Computed values

r2SCAN+rVV10 gives a free-standing (11-20) film of 10 cation layers cut from wurtzite (P63mc) GaN (with 3 H2O taken up on each face per 29 Å² cell) (remark: not checked against measurements) an effective coordination number (ECoN) of cation layer 1, counted from the surface (average of the two surfaces) of 3.9, an effective coordination number (ECoN) of cation layer 2, counted from the surface (average of the two surfaces) of 4.0, an effective coordination number (ECoN) of cation layer 3, counted from the surface (average of the two surfaces) of 4.0, an effective coordination number (ECoN) of cation layer 4, counted from the surface (average of the two surfaces) of 4.0 and an effective coordination number (ECoN) of cation layer 5, counted from the surface (average of the two surfaces) of 4.0.

r2SCAN+rVV10 predicts that a free-standing (110) film of 4 cation layers cut from α-PbO2-type (Pbcn) GeO2 (indexed on a 4.3 × 5.3 × 4.8 Å cell, with 2 H2O taken up on each face per 33 Å² cell) (remark: not checked against measurements) has an effective coordination number (ECoN) of cation layer 1, counted from the surface (average of the two surfaces) of 5.9 and an effective coordination number (ECoN) of cation layer 2, counted from the surface (average of the two surfaces) of 6.0.

r2SCAN+rVV10 predicts that Pmn21-HfO₂ (polar orthorhombic) as a freestanding (010) slab 6 cation layers thick (indexed on a 3.4 × 5.1 × 3.8 Å cell, with 1 H2O taken up on each face per 26 Å² cell) (remark: not checked against measurements) has an effective coordination number (ECoN) of cation layer 1, counted from the surface (average of the two surfaces) of 6.5, an effective coordination number (ECoN) of cation layer 2, counted from the surface (average of the two surfaces) of 6.4 and an effective coordination number (ECoN) of cation layer 3, counted from the surface (average of the two surfaces) of 6.7.

r2SCAN+rVV10 gives a freestanding (010)-oriented antipolar Pbca Hf₀.₅Zr₀.₅O₂ thin film with a thickness of 6 cation layers (indexed on a 10.0 × 5.2 × 5.1 Å cell, Hf and Zr in alternate planes, with 2 × (O replaced by 2 F) on each face per 51 Å² cell) (remark: not checked against measurements) an effective coordination number CN_eff for cation plane 1, starting from the termination with the higher vacuum level of 6.1, an effective coordination number CN_eff for cation plane 2, starting from the termination with the higher vacuum level of 6.9, an effective coordination number CN_eff for cation plane 3, starting from the termination with the higher vacuum level of 6.8, an effective coordination number CN_eff for cation plane 4, starting from the termination with the higher vacuum level of 6.9, an effective coordination number CN_eff for cation plane 5, starting from the termination with the higher vacuum level of 6.9 and an effective coordination number CN_eff for cation plane 6, starting from the termination with the higher vacuum level of 6.0.